Calculations on a (100)-oriented surface of Ag3Sn (I4/mmm) (6.3-Å-thick slab) with HSE06 hybrid DFT yield a calculated VBM–CBM gap of 0.0 eV. In experiments on bulk Ag3Sn (Pmmn), the band gap is 0 eV (a metal, no gap).
Calculations on gallium incorporated on the silicon sublattice (Ga_Si) in GdRu2Si2 (I4/mmm) (doped with 10% gallium) with TASK yield an average DOS within approximately ±0.4 eV of the Fermi level of 0.437 states/eV per atom, a spin polarisation in the vicinity of the Fermi level of -3.39 %, a total magnetization of the cell of 36.94 Bohr magnetons and a maximum spin magnetic moment on a single atom of 6.847 Bohr magnetons.
Calculations on Sr3PdP4 (Immm) with HISS (remark: doubtful) yield a calculated VBM–CBM gap of 0.3 eV.
With r2SCAN meta-GGA, we obtain for the (001) surface of MgRh2Si (Cmcm) (14.0 Å film) a WF of 4.0 eV.
With r2SCAN meta-GGA, we obtain for Mg3Ir2PdIn3 (P-62m) an average DOS within approximately ±0.2 eV of the Fermi level of 0.355 states/eV per atom.
With r2SCAN meta-GGA, we obtain for gold incorporated on the iron sublattice (Au_Fe) in CsCl-type iron monoaluminide (1 of 16 replaced) (remark: doubtful) a cell length a of 2.899 Å, a doped-site bond distance d_avg, averaged over the 8 nearest neighbours of 2.602 Å and a volume change per atom of 5.148 %.
With r²SCAN+D3(BJ)+SOC, we obtain for Ta2Nb5 (I4/mmm) an atomic volume of 18 Å3/atom.
Calculations on phosphorus incorporated on the boron sublattice (P_B) in hexagonal titanium diboride (1 of 16 replaced) with SCAN (remark: doubtful: it includes the strain energy of another functional's geometry) yield a ΔE_sub of 2.7 eV.
With HSE06 hybrid DFT, we obtain for Sr6Ca11LuAs12 (P31m) a calculated largest energy gap near the Fermi level of 2.183 eV and a calculated energy separation between the highest filled and lowest empty states of 0.000 eV.
Calculations on a neutral C vacancy (next to 2 Hf and 4 Nb) in HfNb5C4 (P-1) (30-atom cell) with DFT (PBEsol) (remark: doubtful: it relaxed to a cell whose proportions differ from the given one's by over 8%) yield an average DOS within approximately ±0.4 eV of the Fermi level of 0.506 states/eV per atom.
Calculations on palladium incorporated on the aluminum sublattice (Pd_Al) in Al6Ge5 (R-3c) (1 of 24 replaced) with r²SCAN+rVV10 (remark: doubtful: it includes the strain energy of another functional's geometry) yield a ΔE_sub of 0.4 eV.
With optB88-vdW, we obtain for an isolated sheet of PtSnNb2S8 (Pm) (layer count 2) a calculated VBM–CBM gap of 0.0 eV.
Calculations on lithium incorporated on the zinc sublattice (Li_Zn) in FeZn2Al6 (P31m) (1 of 12 replaced) with r²SCAN+SOC yield an average DOS within approximately ±0.4 eV of the Fermi level of 0.395 states/eV per atom.
Calculations on Al3B5N5P3 (Cm) with optB88-vdW yield an electron band mass of 0.96 m₀.
Calculations on Fr8HfZrTe8 (Amm2) with r2SCAN meta-GGA yield a calculated VBM–CBM gap of 2.5 eV.
Calculations on AuCoS2 (P63/mmc) with HSE06 hybrid DFT yield a calculated largest energy gap near the Fermi level of 1.218 eV and a calculated energy separation between the highest filled and lowest empty states of 1.218 eV.
Calculations on La6GeTe5 (C2/m) with MACE-MPA-0 (machine-learned potential) yield an E_f of -1.6 eV/atom.
Calculations on sodium incorporated on the strontium sublattice (Na_Sr) in layered perovskite SRO214 (I4/mmm) (1 of 10 replaced) with r2SCAN meta-GGA yield a cell length a of 3.831 Å, a unit-cell parameter c of 12.79 Å, a doped-site bond distance d_avg, averaged over the 9 nearest neighbours of 2.716 Å and a volume change per atom of -1.025 %.
Calculations on Ca3InGa (Cmcm) with MACE-MPA-0 (machine-learned potential) yield an E_f of -0.4 eV/atom.
With r2SCAN meta-GGA, we obtain for a neutral tungsten-on-niobium antisite defect (W_Nb) (next to 8 Nb) in Nb5W (Cmmm) (supercell size: 24 atoms) a mean outward displacement of first-shell atoms from the defect site of -0.029 Å and a largest displacement of a host atom of 0.038 Å.
With MACE-MPA-0 (machine-learned potential), we obtain for a neutral Ga vacancy (site 2 of 2) in Sc9Ga3O2 (P-3m1) (28-atom cell, from the pure elements) (remark: doubtful: the cell, or its vacuum, may be too small for this result) an E_f of 3.0 eV.
With DFT (PBEsol), we obtain for a (010)-oriented surface of RaMg2S3 (Immm) (10.4-Å-thick slab) a calculated E_g^dir of 2.192 eV.
Calculations on ZrPtNi3Pd (R3m) with EAM (force field) yield a shear modulus (VRH average) of 55.92 GPa, a Hill Young's modulus E_H of 153.1 GPa, a highest phonon frequency at q = 0 for the cell used in the calculation of 380.6 cm⁻¹, a Hill-averaged Poisson ratio of 0.369, an aggregate compressional wave velocity V_P of 4.862 km s⁻¹ and a transverse wave speed c_T in a polycrystalline solid of 2.217 km s⁻¹.
Calculations on Rh4Co5 (I4/mmm) with r2SCAN meta-GGA yield a magnetic moment of 1.5 μB/atom.